Simulation summary

monoclinic SrH₂PbO₂Br₂ [Cm], (010) surface plane, 4.0-Å-thick slab by TM (remark: doubtful: it includes the strain energy of another functional's geometry) => surface energy γ 0.4 J/m2
orthorhombic PbCsBr₃ [Cmcm], (100) surface plane, 4.5-Å-thick slab by HSE06 => surface energy γ 0.1 J/m2
tetragonal IrRuBaAs₂ [I-4m2], (100) surface plane, 4.1-Å-thick slab by r2SCAN+SOC => DOS within ~0.2 eV of E_F 0.484 states/eV per atom
Mg6ZnIn2 [P-62m], (10-10) surface, 21.0 Å film by r²SCAN => surface energy γ 0.7 J/m2
Ni2AgIn2, (0001) film, about 10 Å thick (on the ordered crystal's own axes), with Pd for the outermost In by r²SCAN => DOS within ~0.2 eV of E_F 0.548 states/eV per atom
monoclinic ordered In₀.₂₅Ga₀.₂₅Al₀.₅N [C2/m], neutral antisite Ga on the In sublattice (Ga(In)), calculated in a cell of 32 atoms by r2SCAN0 => calculated widest DOS gap near the Fermi level E_F 4.432 eV, calculated E_gap (HOMO-LUMO) 4.432 eV
In4Al3P5Sb2 [Cm], neutral Al vacancy (site 3 of 3), 42-atom cell by r2SCAN+D3(BJ) (remark: doubtful) => total spin magnetic moment of the cell 0.370 Bohr magnetons, maximum site-projected spin moment 0.073 Bohr magnetons
Ti2CuH2 [I4/mmm], (100) surface, 6.2 Å film by r²SCAN => DOS within ~0.2 eV of E_F 0.544 states/eV per atom
tetragonal SnPb₃Se₂Te₂ [P4mm], Li-on-Sn substitution (Li(Sn)), 1-in-4 replacement by rVV10 => substitution energy E_sub -0.6 eV
tetragonal ordered Ti₂Mo₀.₅W₀.₅P₂ [P4/m] by HSE06 => E_f -1.0 eV atom⁻¹
tetragonal AlRu₂Nb [P4/mmm], (110) surface plane, 6.5-Å-thick slab by r²SCAN => mean nearest-neighbour distance 2.598 Å, distance between the top and bottom atomic planes of the slab 4.501 Å, closest atom–atom distance 2.517 Å
monoclinic Pt₃Co₈ [C2/m] by r²SCAN => average volume per atom 12 Å3/atom